{"compound": "CoNi2", "space_group": "C2/c", "method": "r²SCAN", "formation energy per atom [eV atom⁻¹]": -0.01}
{"compound": "InRu4Sc5", "space_group": "P4/mmm", "method": "GGA-PBEsol", "atomic volume [A^3/atom]": 17.1}
{"compound": "PdNiCu4", "system": "(110) film, about 9 Å thick, with Zn for the outermost Cu", "method": "GGA-PBEsol", "calculated bandgap [eV]": 0.00}
{"compound": "As4NiPdSr2", "space_group": "Pm", "method": "GGA-PBEsol", "electronic density of states near the Fermi level (within about 0.4 eV) [states/eV per atom]": 0.376}
{"compound": "Fe9NiPdPt", "space_group": "Pm", "system": "neutral iron vacancy (next to 8 Fe, 2 Ni and 2 Pt), 24-atom host supercell", "method": "GGA-PBEsol", "electronic density of states near the Fermi level (within about 0.4 eV) [states/eV per atom]": 1.130, "spin polarization ratio near the Fermi energy [%]": -33.03, "net spin magnetization integrated over the cell [Bohr magnetons]": 47.16, "largest atomic spin magnetic moment [Bohr magnetons]": 2.817}
{"compound": "AsGaIn2P2", "space_group": "Cm", "system": "neutral indium vacancy (site 4 of 4), 36-atom host supercell", "method": "HSE06", "calculated maximum gap around the Fermi energy [eV]": 0.477, "calculated gap between the highest occupied and lowest unoccupied levels [eV]": 0.000, "largest atomic spin magnetic moment [Bohr magnetons]": 0.459}
{"compound": "Au4CuGa3La2", "space_group": "P-4m2", "system": "cobalt at the gold position (site 2 of 3), 1 out of 16", "method": "GGA-PBEsol", "electronic density of states near the Fermi level (within about 0.4 eV) [states/eV per atom]": 0.605, "spin polarization ratio near the Fermi energy [%]": -0.92, "net spin magnetization integrated over the cell [Bohr magnetons]": 0.315}
{"compound": "In2Al2NP3", "space_group": "P3m1", "system": "(11-20) surface, 5.8 Å film", "method": "GGA-PBEsol", "VBM depth below vacuum [eV]": 5.42}